DFT results

[DFT-PBEsol] SbAlP2 (P3m1, No. 156) (remark: doubtful: the cell is unstable against strain in DFT): second-order elastic constant C11 = 95.29 GPa, second-order elastic constant C12 = 42.53 GPa, second-order elastic constant C13 = 16.71 GPa, second-order elastic constant C33 = 43.87 GPa, second-order elastic constant C44 = -25.65 GPa
[PET-OMAD-S (machine-learned potential)] HfTaN (P4/nmm, No. 129): second-order elastic constant C44 = 54.92 GPa, Poisson's ratio (Hill) = 0.325, polycrystalline P-wave velocity = 4.342 km/s, v_t (polycrystal) = 2.210 km/s, Debye temperature Θ_D from the average sound velocity = 304.9 K